DFT results

We ran PBEsol on MnCoCuGe2 [Pmma] and found that its net spin moment is 0.0 Bohr magnetons per atom.

When AlVO3 [P-1, triclinic] (bands: r2scan, kelvin: 600) is calculated with r2SCAN+DMFT on the frontier bands at 600 K, paramagnetic, the frontier-band DMFT gap in the paramagnetic phase is 3.25 eV and the long-lived local moment from DMFT on the frontier bands is 2 μ_B.

We ran r2SCAN+DMFT at 600 K with a fixed double counting, paramagnetic on V2NH [R-3m, rhombohedral] and found that its DMFT gap in the paramagnetic phase is 0.0 eV, its DMFT mass renormalization is 1.30, its Sommerfeld coefficient γ per formula unit from DMFT is 5.2 mJ/(mol K²), its largest equal-time local moment along one axis in DMFT is 1.78 μ_B and its maximum single-axis long-lived local moment of the paramagnetic phase from DMFT is 0.20 μ_B.

When MgAl2S4 [Fd-3m, cubic] is calculated with r²SCAN, the ρ_calc is 2.60 g/cm³, the ΔE vs. competing phases is 19 meV atom⁻¹ and the cohesive energy is 4.34 eV/atom.

When CrNi3Sb4 [P-3m1, trigonal] is calculated with r²SCAN, the volume is 18 Å³/atom.

When Ga2SnTe [I-42d, tetragonal] is calculated with r²SCAN, the modulus of elasticity in shear is 26 GPa and the elastic modulus (E) is 66 GPa.

We ran r²SCAN on BiMg2FeO6 [R3] and found that its formation enthalpy is -1.9 eV/atom.

We ran r2SCAN+D4 on the (211) surface of Au2Bi [Fd-3m] and found that its work function Φ is 4.5 eV.

When the AgCdAlTe3(110) surface [Cc, monoclinic] is calculated with r2SCAN+rVV10, the surface energy is 0.4 J m⁻².

When Li7TaO6 [R3, rhombohedral] is calculated with r²SCAN, the modulus of elasticity in shear is 64 GPa and the elastic modulus (E) is 160 GPa.

We ran r²SCAN on the HfTa3Ga2(100) surface [Fmm2, orthorhombic] and found that its work function Φ is 4.6 eV.

When Ni4(PO4)3 [I-42d] is calculated with r2SCAN+U, the calculated bandgap is 0.0 eV.

When the Dy5Pb3N(0001) surface [P6_3/mcm, hexagonal] is calculated with r2SCAN+rVV10, the surface energy is 1.2 J m⁻².

When MgZrN2 [I4_1/amd, tetragonal] is calculated with diffusion Monte Carlo on cohesion (with LDA's fixed nodes), the diffusion Monte Carlo cohesive energy is 5.89 eV/atom.

When half-Heusler MnNiSb [F-43m] is calculated with r2SCAN+DMFT at 600 K with a fixed double counting, the magnetic-ion character at the poorer band edge in DMFT, set to 0 if gapless or if a wide band determines the gap is 0.00 %.

When the CaPt2B(11-22) surface [P6_222, hexagonal] is calculated with r²SCAN, the surface energy is 1.4 J m⁻².

We ran r²SCAN on the Sc5Bi4Se(001) surface [I4/mmm, tetragonal] and found that its surface energy is 0.4 J m⁻².

When Al4C2SeS [R3m, rhombohedral] is calculated with HSE06, the calculated smallest direct gap is 3.96 eV.

We ran r²SCAN on TiCrMn [Amm2, orthorhombic] and found that its modulus of elasticity in shear is 75 GPa and its elastic modulus (E) is 182 GPa.

When TmPd2Sn [Fm-3m, cubic] is calculated with r2SCAN+rVV10, the modulus of elasticity in shear is 34.1 GPa and the elastic modulus (E) is 94 GPa.

We ran PBEsol+DMFT at 600 K with a fixed double counting, paramagnetic on LaCoGe2 [Cmcm, orthorhombic] and found that its DMFT gap in the paramagnetic phase is 0.0 eV, its DMFT mass renormalization is 1.26, its Sommerfeld coefficient γ per formula unit from DMFT is 6.2 mJ/(mol K²), its largest equal-time local moment along one axis in DMFT is 1.40 μ_B and its maximum single-axis long-lived local moment of the paramagnetic phase from DMFT is 0.20 μ_B.

We ran r2SCAN+U on MnZrO3 [R-3] and found that its volume is 12 Å³/atom.

We ran r²SCAN on Ir2Ge3 [R-3c, rhombohedral] and found that its volume is 18 Å³/atom.

When Y2NiGe [P2_1/m, monoclinic] is calculated with r²SCAN, the ρ_calc is 5.90 g/cm³, the ΔE vs. competing phases is 35 meV atom⁻¹, the cohesive energy is 4.92 eV/atom and the DOS at the Fermi level is 0.26 per eV per atom.

We ran r2SCAN+rVV10 on AgBiP2S6 [P-1, triclinic] and found that its decomposition energy for release of solid S is 0.51 eV per S atom and its first-stage gravimetric sulfur release capacity is 25.3 %.

When NaV3O7 [Pnma, orthorhombic] is calculated with r²SCAN (remark: the magnetic order is undecided), the net spin moment is 0.2 Bohr magnetons per atom.

We ran r2SCAN+U on ScWO4 [P2/c, monoclinic] and found that its largest site-resolved magnetic moment is 0.40 μ_B, its magnetisation μ_0M is 0.00 T and its ferromagnetic stabilization energy relative to the lowest competing magnetic order is -10 meV per magnetic atom.

We ran the RPA on the volume (on r2SCAN's orbitals) on Th2OsSn [Fm-3m] and found that its V_RPA is 25.61 Å³/atom.

We ran r2SCAN+rVV10 on the (01-14) surface of BiInTe [P3m1] and found that its surface energy is 0.5 J m⁻².

We ran r²SCAN on SrCa(O2)2 [C2/m] and found that its bulk modulus B_0 is 92 GPa.

We ran r2SCAN+rVV10 on the Ga4GeSb2Se(101) surface [I-42m, tetragonal] and found that its surface energy is 0.7 J m⁻².

We ran r²SCAN on LiSrSb [Pnma, orthorhombic] and found that its ρ_calc is 4.35 g/cm³, its ΔE vs. competing phases is -79 meV atom⁻¹ and its cohesive energy is 3.11 eV/atom.